First-principles data

We ran DFT (r2SCAN) on Ca3CdO4 in Cmmm and found that its K0 is 123 GPa.
We ran hybrid DFT (HSE06) on TiVO4 in C2221 and found that its computed minimum vertical gap between the valence and conduction bands is 2.21 eV, its volumetric mass density is 4.05 g/cm3 and its energy above the lowest-energy combination of other phases is 29 meV/atom.
We ran DFT (r2SCAN) on Hf8C5 in R-3m and found that its computed electronic band gap is 0.00 eV.
We ran DFT (r2SCAN) on kagome FeSn in P6/mmm and found that its magnetic moment is 1.20 μB per atom.
We ran r2SCAN+U on monoclinic WO2 in P21/c (remark: the magnetic order is undecided) and found that its site magnetic moment (max.) is 0.70 Bohr magnetons and its magnetization is 0.00 T.
When substitutional sodium on the strontium site in Sr2SnSiN4 in P21 is calculated with r2SCAN, against HSE06's band edges, the EA − EV of the dopant is 0.57 eV and the distance of the deepest charge transition level from the closer band edge is 0.57 eV.
When Mo2AuN in R-3m is calculated with DFT (r2SCAN), the K0 is 249 GPa.
We ran r2SCANh on Zn8TlAl7As8S8 in R3m and found that its ΔEf is -0.77 eV/atom.
When Nb3Ir4Ga in I4/mmm is calculated with BEEF-vdW, the magnetic moment is 0.00 μB per atom.
We ran DFT (r2SCAN) on CdZn3Be4Se8 in Pm and found that its magnetic moment is 0.00 μB per atom.
When GdLuScH3O3 in Imm2 is calculated with DFT (r2SCAN), the computed electronic band gap is 3.22 eV.
When MgZn2As2 in P42/nmc is calculated with DFT (r2SCAN), the computed electronic band gap is 0.16 eV.
We ran DFT (r2SCAN) on Hg5Cd5Te2S8 in P21 and found that its volumetric mass density is 6.30 g/cm3, its energy above the lowest-energy combination of other phases is 31 meV/atom and its energy of cohesion is 2.28 eV/atom.
We ran r2SCAN+rVV10 on Li3AuO in Pm-3m and found that its volumetric mass density is 6.52 g/cm3, its energy above the lowest-energy combination of other phases is 150 meV/atom and its energy of cohesion is 3.55 eV/atom.
When AlGeAsO6 in P321 is calculated with r2SCAN+rVV10, the cell volume per atom is 8.8 Å^3/atom.
We ran r2SCAN+rVV10 on Li2NdCuOSeS in P4/nmm and found that its ΔEf is -1.85 eV/atom.
We ran r2SCAN+rVV10 on MgTa6Se3 in I4/mmm and found that its cell volume per atom is 19.3 Å^3/atom.
When a (010) slab of Ba3VSe5 in Pnma (slab: large) is calculated with the study of adsorption in HSE06 (starting from r2SCAN+rVV10's structures), the DFT-HSE06 adsorption energy of atomic hydrogen is -0.30 eV.
When Mg8Hg7RhSe8S8 in R3m is calculated with r2SCAN+rVV10, the magnetic moment is 0.00 μB per atom.
We ran DFT (r2SCAN) on a (10-10) slab of Nb5Ge3B in P63/mcm and found that its E_surf is 1.99 J m⁻².
We ran DFT (r2SCAN) on Nb12O29 in C2/m (remark: the magnetic order is undecided) and found that its site magnetic moment (max.) is 0.10 Bohr magnetons, its magnetization is 0.03 T, its absolute spin polarisation at the Fermi level is 57 % and its E(lowest non-FM order) − E(FM) is 7 meV per magnetic atom.
We ran DFT (r2SCAN) on Mg3Ni3Al2 in P4/mmm and found that its magnetic moment is 0.00 μB per atom.
We ran DFT (r2SCAN) on a (2-1-12) slab of Lu6Ta3C8 in P-31m and found that its work function Φ is 3.60 eV.
When a (11-28) slab of ScReC2 in P63/mmc is calculated with DFT (r2SCAN), the E_surf is 2.51 J m⁻².